DFT results

| Compound | System | Method | Remark | Mean tilt angle θ of the tails relative to the surface normal [°] |
|---|---|---|---|---|
| Al2O3(1-102) (α phase, clean surface) | ordered monolayer of the alcohol C10H5F17O (R-OH → RO* + H*, R = 1H,1H,2H,2H-perfluorodecyl, H* on a surface anion), areal density 2.74 nm⁻², 2-molecule supercell | rev-vdW-DF2 | this kind of calculation missed its lab check; such tilts were far too large | 48 |
| bare monoclinic ZrO2(-111) | ordered monolayer of the phosphonic acid C11H25O4P (R-PO(OH)2 → RPO3H* + H*, R = 11-hydroxyundecyl, H* on a surface anion), 4.51 molecules per nm², 2 per cell | rev-vdW-DF2 | this kind of calculation missed its lab check; such tilts were far too large; a proton has passed between the heads, so the equation gives their average form | 36.5 |
| bare CoSi2(111), ending in a Si-Co-Si trilayer | ordered monolayer of the amine C18H39N (R-NH2 → RNH2*, R = octadecyl), areal density 4.1 nm⁻², 2-molecule supercell | rev-vdW-DF2 | this kind of calculation missed its lab check; such tilts were far too large; not every molecule is bonded to the surface | 44.5 |
| clean TiN(100) surface | ordered monolayer of the sulfonic acid C18H38O3S (R-SO3H → RSO3* + ½ H2, R = octadecyl), areal density 4.48 nm⁻², 2-molecule supercell | rev-vdW-DF2 | this kind of calculation missed its lab check; such tilts were far too large | 40 |
| clean RuAl(110) surface | ordered monolayer of the carboxylic acid C12H24O2 (R-COOH → RCOO* + ½ H2, R = undecyl), areal density 3.19 nm⁻², 2-molecule supercell | rev-vdW-DF2 | this kind of calculation missed its lab check; r2SCAN+rVV10's magnetism here may be an artefact; such tilts were far too large | 56.5 |
| Pt(111) (clean surface) | ordered monolayer of C6H6O (R-OH → RO* + ½ H2, R = phenyl), areal density 5 nm⁻², 2-molecule supercell | rev-vdW-DF2 | this kind of calculation missed its lab check; such tilts were far too large | 43 |
| Ta(110) (clean surface) | ordered monolayer of the carboxylic acid C12H25NO2 (R-COOH → RCOO* + ½ H2, R = 11-aminoundecyl), areal density 3.72 nm⁻², 2-molecule supercell | rev-vdW-DF2 | this kind of calculation missed its lab check; such tilts were far too large; a carboxylate has bent over, and binds through its carbon too | 50 |
| Cu(100) (clean surface) | ordered monolayer of the sulfonic acid C6H6O3S (R-SO3H → RSO3* + ½ H2, R = phenyl), areal density 5.26 nm⁻², 2-molecule supercell | rev-vdW-DF2 | this kind of calculation missed its lab check; such tilts were far too large | 10.5 |